1. HCHO on ruthenium(0001) with a chd precoverage of 1.9 per nm², 1.59 nm² cell, chd: 1,3-cyclohexadiene: optB88-vdW//rev-vdW-DF2 (remark: the same calculation in rev-vdW-DF2 missed its lab check on clean surfaces) adsorption energy (negative if bound) -1.46 eV
2. CoCp2 adsorbed on chlorinated rutile TiO2(110), with 2.6 terminal Cl and 2.6 bridging Cl per nm², intact molecule, surface coverage 0.87 nm^-2: rev-vdW-DF2//r²SCAN+rVV10 (remark: not checked against measurements; a self-trapped state could be lower; the gap nearly closes, so it's sensitive to the cell and method; depends on the slab's thickness) adsorption energy (negative if bound) -2.16 eV
3. RuF3 adsorbed on the Al/Ru-terminated RuAl(110) surface: r²SCAN+rVV10//rev-vdW-DF2 (remark: the same calculation in rev-vdW-DF2 missed its lab check; the slab's lower magnetic state isn't used) adsorption energy (negative if bound) -5.24 eV, formation energy (against Ru(s), HF(g) and H2(g)) -1.23 eV
4. SiH3Cl at Ni-terminated Ni2Si(100) (δ phase, b < a < c axis convention) precovered by 5.7 CO per nm², slab cell with a surface area of 1.05 nm²: r²SCAN+rVV10//rev-vdW-DF2 (remark: the same calculation in rev-vdW-DF2 missed its lab check on clean surfaces; the layer rearranges into a higher form than its reference, and a lower one may exist; it may split as it lands) adsorption energy (negative if bound) -1.65 eV, change in adsorption energy from the clean surface (positive if weaker) 0.47 eV
5. AlMe2(OiPr) adsorbed on hydroxylated wurtzite ZnO(0001), with 5.6 bridging OH per nm², intact molecule, surface coverage 0.92 nm^-2: RPBE-D3//r²SCAN+rVV10 (remark: not checked against measurements; the slab has an unscreened polarization field; counts from the monomer, though the vapour can be largely dimers; a bond of the surface opens) adsorption energy (negative if bound) -2.78 eV
6. Sc(N(CH3)2)3 adsorbed on Al/Sc-terminated Al3Sc(111) precovered with 15.3 Al per nm², slab cell with a surface area of 2.03 nm²: r²SCAN+rVV10//rev-vdW-DF2 (remark: the same calculation in rev-vdW-DF2 missed its lab check on clean surfaces; the surface itself rearranges; an adsorbed state may be short-lived) adsorption energy (negative if bound) -4.56 eV, change in adsorption energy from the clean surface (positive if weaker) -1.63 eV
7. HBr adsorbed on tetragonal SrTiO3(001) with a hydroxylated SrO termination carrying 3.3 OH shared between two Sr atoms and 3.3 lattice OH per square nanometre, intact molecule, surface coverage 0.83 nm^-2: HSE06-D3//r²SCAN+rVV10 (remark: not checked against measurements; the real surface's reconstruction is left out; the surface is metastable, as it has a lower form; at best metastable, as a reacted form is lower in r2SCAN+rVV10) adsorption energy (negative if bound) -0.44 eV
8. EtOH adsorbed on Si(111), with one F on each top Si atom, intact molecule, surface coverage 0.87 nm^-2: ωB97M-V//r²SCAN+rVV10 (remark: not checked against measurements; an idealized termination) adsorption energy (negative if bound) -0.46 eV